Calculated properties

tetragonal TaPt8 in No. 139 / r2SCAN+SOC / E_form -0.41 eV/atom
tetragonal CaMgBi in No. 139 / optB86b-vdW / E_form -0.65 eV/atom
tetragonal BaNi2P4 / MACE-MPA-0 (machine-learned potential) / E_form -0.67 eV/atom
Nb7Mo in P4/mmm / PET-OMat-S (machine-learned potential) / E_form -0.02 eV/atom
monoclinic WHfVO6 in No. 3 / PBEsol / E_form -2.26 eV/atom
rhombohedral Sn3SeS5 in No. 146 / r²SCAN (remark: doubtful: it includes the strain energy of another functional's geometry) / E_form -0.50 eV/atom
TiAlC2 in P4/mmm / LDA / E_form -0.09 eV/atom
hexagonal YNi2Ga in No. 194 / LDA (remark: doubtful: it includes the strain energy of another functional's geometry) / E_form -0.57 eV/atom
orthorhombic Ti4Mo3Cu in No. 47 / LDA (remark: doubtful: it includes the strain energy of another functional's geometry) / E_form -0.10 eV/atom
tetragonal LaZr2NbO8 in No. 82 / r²SCAN / E_form -3.50 eV/atom
trigonal AlPSnS in No. 156 / PET-OMat-S+D3(BJ) (machine-learned potential) / E_form -0.41 eV/atom
Ti3Mn2Pd in P4/mmm / PBEsol / E_form -0.45 eV/atom
K2NaP in F-43m / PBEsol / E_form -0.22 eV/atom
monoclinic In4TeSe2S in No. 8 / SevenNet-0+D3(BJ) (machine-learned potential) / E_form -0.45 eV/atom
stannite Ag2ZnGeSe4 / PET-OMat-S (machine-learned potential) / E_form -0.31 eV/atom
monoclinic Hf3ZrSe6Te2 in No. 10 / HSE06+D3(BJ) / E_form -1.39 eV/atom